DFT results

CsAgC2 (P4/mmm)
functional: PBEsol
electron band mass: 0.46 mₑ

orthorhombic ordered NaVBr2.5Cl0.5 (Amm2, #38)
functional: HISS
remark: not the ground state
electron band mass: 0.42 mₑ

rhombohedral Sr2AuN (R3m, #160)
functional: WC
electron band mass: 0.16 mₑ

tetragonal NaBZrO4 (I-4, #82)
functional: EV93
electron band mass: 0.85 mₑ